Calculated properties

Q: What does r²SCAN+rVV10 give for the reaction Ru(tmm)(CO)3 → Ru(tmm)(CO)2* + CO (Ru(tmm)(CO)3 = tricarbonyl(trimethylenemethane)ruthenium) at a full inhibitor layer of benzotriazole (bound by benzotriazole + OH* → C6H4N3* + H2O; 2.1 per nm²) on amorphous SiO2 film surface with an areal OH density of 4.1/nm² (cell footprint 1.45 nm²) (remark: an unconfirmed saddle; one patch of a glass that a learned potential made; the slab has a lower form)?
A: The Ru–O distance of the forming or breaking bond in the activated complex is 2.81 angstrom and the Ru–C distance of the forming or breaking bond in the activated complex is 3.00 angstrom.